Computed values

- Ir1 La1 P1 in I41md: r²SCAN net magnetic moment μ 0.00 μ_B/atom
- Zr2Zn in I4/mmm, (110) surface: r²SCAN workfunction 4.12 eV
- C3 Ga2 Hf5 in R-3m: linear response in r2SCAN electron-phonon coupling constant 0.30
- Ge2 Nd1 Re2 in C2/m: r²SCAN enthalpy of formation -0.47 eV atom⁻¹